amorphous InGaZnO4 of low density (4.75 g/cm³), O atom (bonded to 2 In and 1 Ga; 3.57 Å from the defect) at interstitial H (charge -1; as H on metal; nearest metals In at 1.7 Å, Ga at 2.8 Å, Ga at 3.5 Å and Zn at 3.7 Å) by HSE06 on r2SCAN geometries (remark: such values missed their lab check; a learned potential made the glass; usually not the lowest form at this charge) => quadrupole coupling C_Q of ¹⁷O 4.90 MHz